DFT results

Task: estimate the DFT-PBEsol result for cubic barium aluminum tantalate in Fm-3m, #225 (at 4 GPa).
Answer: volume per atom 12.2 Å3/atom

Task: estimate the DFT (r2SCAN) result for rhombohedral Bi$_2$HfO$_6$Sr in R3, #146 (at 4 GPa).
Answer: static dielectric constant κ 36.2